DFT results

Compound; Symmetry; Functional; Result
KY3Ag2Se6; #12; r2SCAN+rVV10; energy separation ΔE to the next valence band 0.14 eV
SrLaNiTaO6; #8; r2SCAN+U; "valence-band effective DOS at room temperature 4e+20 cm⁻³; splitting between the top valence band and the next same-spin band 0.03 eV; depth of the opposite-spin valence-band top below the VBM 0.03 eV"
TlTmTe2; #166; r2SCAN+rVV10; energy separation ΔE to the next valence band 0.91 eV
C10H8Cl2CoN2; #2; r2SCAN+rVV10; spontaneous magnetization 0.14 T
MgTiNi2Bi2; #122; r²SCAN; computed E_gap 0.37 eV
ilmenite-type CdTiO3; -; r²SCAN; "electric field gradient Vzz at Cd 2.29 ×10²¹ V/m²; electric field gradient asymmetry η at the cadmium nucleus 0.00; electric field gradient Vzz at Ti 2.16 ×10²¹ V/m²; electric field gradient asymmetry η at the titanium nucleus 0.00; magnitude of CQ(Ti) 12.9 MHz; position of the highest-frequency peak in the titanium NQR spectrum 2.76 MHz"
Pt9Ga3B4; #190; r²SCAN; "average Bader charge of Pt -0.46 e; average Bader charge of Ga 0.90 e; average Bader charge of B 0.35 e"
ScNi6Ge6; #71; r²SCAN; "PDOS(EF) of scandium 3d orbitals per eV per atom of Sc 0.51; PDOS(EF) of nickel 3d orbitals per eV per atom of Ni 0.36; PDOS(EF) of germanium 4s orbitals per eV per atom of Ge 0.020; PDOS(EF) of germanium 4p orbitals per eV per atom of Ge 0.15"
CsPuTe2; #166; r2SCAN+rVV10; "average Bader charge of Cs 0.76 e; average Bader charge of Pu 1.63 e; average Bader charge of Te -1.19 e"
Mg4Au5Ga; #123; r²SCAN; DOS at the Fermi level (SOC included) 0.30 per eV per atom
Ca2ScMoO6; #12; r2SCAN+U; "electron mass in a direction 2° away from the perpendicular to the b–c plane 0.78 mₑ; b-axis electron effective mass 1.4 mₑ; me* at 2° from c 1.4 mₑ"
Ti2VCl6; #12; r2SCAN+U+rVV10; "number of electrons in occupied 3d states per Ti atom 2.7; barycentre of the filled part of the Ti 3d band referenced to the valence band edge Ev -1.44 eV; number of electrons in occupied 3d states per V atom 3.6; barycentre of the filled part of the V 3d band referenced to the valence band edge Ev -1.63 eV; number of electrons in occupied 3p states per Cl atom 5.5; barycentre of the filled part of the Cl 3p band referenced to the valence band edge Ev -4.61 eV"
KV4(P4O13)(PO4)(P2O7); P-1; r2SCAN+U shifted to the HSE06 gap; "principal refractive index at 589 nm (axis inclined 30° to c) 1.69; n (λ = 589 nm, E at 18° to a) 1.71; principal refractive index at 589 nm (axis inclined 65° to c) 1.75"
AmZrO3; Pnma; r²SCAN; average volume per atom 13.8 A^3/atom
C17H18N2O2; #2; r2SCAN+rVV10; "mean C Bader volume 9.9 Å^3; mean H Bader volume 6.5 Å^3; mean O Bader volume 15.8 Å^3; mean N Bader volume 12.8 Å^3"
TiW2Ir9; #123; r²SCAN; "PDOS(EF) of titanium 3d orbitals per eV per atom of Ti 0.33; PDOS(EF) of tungsten 5d orbitals per eV per atom of W 0.45; PDOS(EF) of iridium 5d orbitals per eV per atom of Ir 0.34"
Ba2AuZn3In4; #115; r²SCAN; "Re εr at 633 nm wavelength -7.8; imaginary part of the dielectric constant at a wavelength of 633 nm 17"
InSn5; #65; r²SCAN; "position of the reflectivity dip 700 nm; reflectivity at the dip wavelength 82 %"
Mn3FeSn2(PO4)6; #1; r2SCAN+U; spontaneous magnetization 0.24 T
Sc3NiRh2Sn3; P-62m; r²SCAN; ρλ along the worst axis 45.5 ×10⁻¹⁶ Ω m²
Ti4Nb4Al; #69; r²SCAN; bulk modulus K 126 GPa
CaCu2P2; #129; r²SCAN; "colour parameter L* 63; CIE 1976 a* coordinate 3; CIELAB b* -6; chroma in the CIE L*a*b* colour space 7"
MgIn5; C2/m; r²SCAN; "colour parameter L* 96; CIE 1976 a* coordinate 0.00; CIELAB b* 0.00; chroma in the CIE L*a*b* colour space 0.00"
NiAl2TeO6; #15; r2SCAN+U shifted to the HSE06 gap; "energy at which direct absorption first reaches 1 per micrometre 3.98 eV; computed absorption onset relative to the band gap 0.08 eV; energy at which direct absorption first reaches 10 per micrometre 5.05 eV; absorption coefficient at 589 nm from direct transitions 0.00 per μm; ideal solar cell efficiency for a 0.5 μm thick absorber with direct absorption only 0.0 %"